r2SCAN+rVV10 gives germanium (100)-(2×1) with a single hydrogen on each dimer atom, after 1.6 H per nm² are replaced by bromine (1.28 nm² cell) (remark: from a provisional projection) a mean ICOHP per Br-Ge bond, added Br with 1 Ge neighbors of -5.49 eV and a mean Br-Ge bond order (ICOBI) for added Br bonded to 1 Ge of 0.88.